* TiHfCN (No. 160), v_Hf× defect, calculated in a cell of 28 atoms: DFT (PBEsol) mean radial displacement of the defect's first coordination shell (positive outward) 0.081 Å, maximum host-atom displacement Δr_max 0.100 Å